DFT results

germanium(110) [Fd3̄m]/silver gallium sulfide (101) [I4̄2d] by r²SCAN+rVV10 with HSE06 band edges → valence offset (film less substrate) 1.58 eV, conduction offset (film less substrate) -0.0232 eV
aluminum arsenide (100) [F4̄3m]/zinc selenide (100) [F4̄3m], coincidence cell 2 by r²SCAN+rVV10 with HSE06 band edges → valence offset (film less substrate) 0.123 eV, conduction offset (film less substrate) -0.239 eV [measured: the interface of ZnSe with AlAs: valence band offset = 0.4 eV (AlAs's edge is the higher)]
film of Ti₅Al₂C₃(0001) [R3̄m] on gallium nitride (0001)A [P6₃mc], coincidence cell 2 by r²SCAN+rVV10 with HSE06 band edges (remark: this method failed a lab check: a barrier's change between two metals on one substrate) → electron barrier 1.63 eV, hole barrier 1.57 eV
silver iodide (110) [F4̄3m] grown on CdZnTe₂(100) [P4̄m2] [zincblende (110)] by r²SCAN+rVV10 → work of separation 0.578 J/m², shortest distance across 2.70 Å, interface dipole 0.368 eV
Zr₆Ni₂₀P₁₃ (P6̄, no. 174) by r²SCAN → formation energy -0.94 eV per atom
In0.6875Ga0.3125As0.8125P0.1875/In0.625Al0.375As0.1875P0.8125 on InP(001) by HSE06 + spin-orbit coupling → electron barrier from the first layer into the second 0.737 eV, hole barrier from the first layer into the second 0.390 eV, calculated first layer's gap 0.660 eV, calculated second layer's gap 1.79 eV
film of gold(100) [Fm3̄m] on mercuric fluoride (100) [Fm3̄m], coincidence cell 4 by r²SCAN+rVV10 with HSE06 band edges (remark: this method failed a lab check: a barrier's change between two metals on one substrate) → electron barrier 0.327 eV, hole barrier 2.16 eV
molybdenum disulfide (0001) [P6₃/mmc]/tin monoxide (001) [P4/nmm] by r²SCAN+rVV10 with HSE06 band edges → valence offset (film less substrate) -1.01 eV, conduction offset (film less substrate) 0.189 eV
Im-3m Mo(111) on P21/m PbTi3O7(001) by r²SCAN+rVV10 → shortest distance across 2.14 Å, interface dipole -0.377 eV
strontium fluoride (111) [Fm3̄m] grown on lithium sulfide (111) [Fm3̄m] by r²SCAN+rVV10 → work of separation 0.974 J/m², shortest distance across 1.82 Å, interface dipole 0.178 eV
film of Ag₃Sn(100) [Pmmn] on AlGaN₂(110) [Pmc2₁] [wurtzite (10-10)], coincidence cell 2 by r²SCAN+rVV10 with HSE06 band edges (remark: this method failed a lab check: a barrier's change between two metals on one substrate) → electron barrier 1.97 eV, hole barrier 2.42 eV
aluminum nitride/Al₀.₃₇₅Ga₀.₆₂₅N grown on GaN(0001) by HSE06 + spin-orbit coupling → electron barrier from the first layer into the second -0.944 eV, calculated first layer's gap 5.08 eV, calculated second layer's gap 3.88 eV
In₀.₃₁₂₅Ga₀.₆₈₇₅As/In₀.₂₅Al₀.₇₅As grown on In₀.₂₅Ga₀.₇₅As(001) by HSE06 + spin-orbit coupling → electron barrier from the first layer into the second 0.704 eV, hole barrier from the first layer into the second 0.419 eV, calculated first layer's gap 0.809 eV, calculated second layer's gap 1.93 eV
Fm-3m CaF2(111) on F-43m GaN(111)A, fit 2 by r²SCAN+rVV10 → shortest distance across 1.94 Å
Hf₅AlSn₃ (P6₃/mcm, no. 193) by r²SCAN → energy above competing phases -13 meV/atom, states at Fermi level 0.55 per eV per atom
film of tin(100) [I4₁/amd] on carbon(111) [Fd3̄m] by r²SCAN+rVV10 with HSE06 band edges (remark: this method failed a lab check: a barrier's change between two metals on one substrate) → electron barrier 4.13 eV, hole barrier 1.18 eV